Calculated properties

formula	system	functional	remark	result
gas-phase reaction Si(CH3)3(N(CH3)2) + Si(OH)3(Si(OH)3) → Si(CH3)3(Si(OH)3) + Si(OH)3(N(CH3)2)	second reactant: a molecular model of an oxygen vacancy, which is an Si-Si bond; surface modeled: silica	PW6B95-D3(BJ)//ωB97X-D3(BJ)	not checked against measurements; part of the path wasn't followed, so the barrier may be higher	enthalpy of activation at 298 K (singlet pathway, from separated reactants) 98.5 kJ mol⁻¹
gas-phase reaction Hf(MeCp)2(CH3)2 + Si(NH2)4 → Hf(NHSi(NH2)3)(MeCp)(CH3)2 + MeCpH	second reactant: a molecular model of an amino group; surface modeled: silicon nitride; MeCpH: 1-methylcyclopentadiene	r²SCAN-D4//ωB97X-D3(BJ)	not checked against measurements; another of the model's groups binds in the highest saddle, which may lie too low	enthalpy of activation at 298 K (singlet pathway, from separated reactants) 75.0 kJ mol⁻¹
insertion WF6(g) + SiF2(g) → W(SiF3)F5(g)	-	ωB97M-V//ωB97X-D3(BJ) (ωB97X-V for some structures)	this method missed its lab check on activation energies	enthalpy of activation at 298 K (singlet pathway, from separated reactants) 57.1 kJ mol⁻¹
the gas-phase reaction Mo(cyclo[CH2CHCHCHCHCHCH])(CO)2 + C6H5OH → MoH(cyclo[CH2CHCHCHCHCHCH])(OC6H5)(CO)2	second reactant: a molecular model of a phenolic hydroxyl; surface modeled: an oxidised carbon mask, or a resist	r²SCAN-D4//ωB97X-D3(BJ)	not checked against measurements	enthalpy of activation at 298 K (singlet pathway, from separated reactants) -20.7 kJ mol⁻¹
gas-phase reaction WO(OtBu)4 → WO(OH)(OtBu)3 + Me2C=CH2	-	ωB97M(2)//ωB97M-V	not checked against measurements	ΔH‡_298K for a single step 191.5 kJ mol⁻¹
the gas-phase oxidative addition MoCp(CO)(NO) + NH3 → MoH(NH2)Cp(CO)(NO)	-	PBE0-D3(BJ)//ωB97X-D3(BJ) (ωB97X-V for some structures)	the same calculation in ωB97M-V missed its lab check on activation energies	enthalpy of activation at 298 K (singlet pathway, from separated reactants) -2.4 kJ mol⁻¹
gas-phase reaction InMe2(OiPr) + NH3 → InMe2(NH2) + iPrOH	-	CCSD(T)//PBE0-D3(BJ)	not checked against measurements; the saddle lies below the separated products; the reactants first form a complex; the barrier from the reactants' complex may be much higher	single-step enthalpy barrier at 298 K from separated reactants -31.6 kJ mol⁻¹
the gas-phase reaction Al(CH3)2Cp → Al(CH2)Cp + CH4	-	rev-vdW-DF2//PBE0-D3(BJ)	the same calculation in ωB97M-V missed its lab check on main-group barriers	activation enthalpy ΔH‡ at 298 K, one step 277.0 kJ mol⁻¹
gas-phase reaction CH3NC(CH3)NCO → CH3NCCH2 + NHCO	-	ωB97M-V	this method missed its lab check on main-group barriers	activation enthalpy ΔH‡ at 298 K, one step 178.3 kJ mol⁻¹; activation entropy at 298 K and 1 bar (one step) 9 J/(mol K)
the gas-phase reaction CoCp(CO)2 + Si(NH2)4 → Co(NH2)(CO)2 + Si(NH2)3(cyclo[CHCHCHCHCH])	second reactant: a molecular model of an amino group; surface modeled: silicon nitride	r²SCAN-D4//ωB97X-D3(BJ)	not checked against measurements; the saddle lies below the separated products; another of the model's groups binds in the highest saddle, which may lie too low	ΔH‡(298 K) relative to separated reactants on the triplet surface 196.5 kJ mol⁻¹
gas-phase silyl group transfer between InF3 and SiH4 producing In(SiH3)F2 and HF	-	PBE0-D3(BJ)//ωB97X-D3(BJ)	not checked against measurements	enthalpy of activation at 298 K (singlet pathway, from separated reactants) 66.0 kJ mol⁻¹
the gas-phase silylation SiH2Cl2 + Si2H6 → SiH3SiH2Cl + SiH3Cl	-	PBE0-D3(BJ)//ωB97X-D3(BJ)	not checked against measurements	enthalpy of activation at 298 K (singlet pathway, from separated reactants) 205.4 kJ mol⁻¹
the gas-phase reaction Sn(iPr)(NMe2)3 + HF → SnF(NMe2)3 + C3H8	-	ωB97M-V//PBE0-D3(BJ)	not checked against measurements; the barrier from the reactants' complex may be much higher	single-step enthalpy barrier at 298 K from separated reactants 88.5 kJ mol⁻¹; apparent Gibbs free energy barrier of the single step at 298 K and 1 bar, relative to infinitely separated reactants 133 kJ mol⁻¹; apparent Gibbs free energy barrier of the single step at 500 K and 1 bar, relative to infinitely separated reactants 162 kJ mol⁻¹; apparent Gibbs free energy barrier of the single step at 700 K and 1 bar, relative to infinitely separated reactants 191 kJ mol⁻¹
gas-phase ligand-exchange reaction BCl3 + Si2H6 → BHCl2 + SiH3SiH2Cl	-	PW6B95-D3(BJ)//ωB97X-D3(BJ)	not checked against measurements	enthalpy of activation at 298 K (singlet pathway, from separated reactants) 86.9 kJ mol⁻¹
gas-phase reaction YCp3 + H2O → YCp2(OH) + CpH	-	r²SCAN-D4//PBE0-D3(BJ)	not checked against measurements; the saddle lies below the separated products; the barrier from the reactants' complex may be much higher	single-step enthalpy barrier at 298 K from separated reactants -6.8 kJ mol⁻¹
gas-phase abstraction reaction of BCl3 with SiH3 to give BCl2 and SiH3Cl	-	PBE0-D3(BJ)//ωB97X-D3(BJ)	the same calculation in ωB97M-V missed its lab check on activation energies; the saddle lies below the separated products	doublet TS enthalpy relative to isolated reactants (T = 298 K) 34.6 kJ mol⁻¹
gas-phase reaction Ta(CH3O)5 → Ta(CH3O)3(HCHO) + CH3OH	-	CCSD(T)//PBE0-D3(BJ)	the same calculation in ωB97M-V missed its lab check on main-group barriers	activation enthalpy ΔH‡ at 298 K, one step 190.2 kJ mol⁻¹
gas-phase reaction SiCl3OCH(CH2N(CH3)2)(CH3) → CH3N(CH3)CH2CHCH2 + SiCl3OH	-	ωB97M(2)//PBE0-D3(BJ)	the same calculation in ωB97M-V missed its lab check on main-group barriers	activation enthalpy ΔH‡ at 298 K, one step 232.9 kJ mol⁻¹
gas-phase reaction InMe2(NHEt) → InHMe2 + HN=CHMe	-	ωB97M(2)//PBE0-D3(BJ)	not checked against measurements	ΔH‡_298K for a single step 130.7 kJ mol⁻¹
gas-phase reaction BCl2(StBu) → BCl2(SH) + Me2C=CH2	-	PBE0-D3(BJ)	not checked against measurements	ΔH‡_298K for a single step 202.0 kJ mol⁻¹; entropy of activation at 298 K and 1 bar (one step) 26 J/(mol K)
the gas-phase silylation SiCl(CH3)3 + Si2H6 → CH3Si(CH3)2SiH3 + SiH3Cl	-	CCSD(T)//ωB97X-D3(BJ)	not checked against measurements	enthalpy of activation at 298 K (singlet pathway, from separated reactants) 277.4 kJ mol⁻¹
gas-phase reaction Ti(OiPr)4 + H2S → Ti(OiPr)3(SH) + iPrOH	-	PBE0-D3(BJ)	not checked against measurements; the saddle lies below the separated products; the barrier from the reactants' complex may be much higher	single-step enthalpy barrier at 298 K from separated reactants 19.8 kJ mol⁻¹; entropy of activation at 298 K and 1 bar (elementary step, from separated reactants) -167 J/(mol K)
gas-phase reaction HCl + Si(OSiH3)3 → H + SiCl(OSiH3)3	second reactant: a molecular model of an E′ centre, which is a threefold Si with an unpaired electron; surface modeled: silica	PBE0-D3(BJ)//ωB97X-D3(BJ)	not checked against measurements	doublet TS enthalpy relative to isolated reactants (T = 298 K) 21.5 kJ mol⁻¹
gas-phase abstraction Hf(N(CH3)2)4 + H → Hf(CH3NCH2)(N(CH3)2)3 + H2	-	PW6B95-D3(BJ)//ωB97X-D3(BJ)	the same calculation in ωB97M-V missed its lab check on activation energies	doublet TS enthalpy relative to isolated reactants (T = 298 K) -1.2 kJ mol⁻¹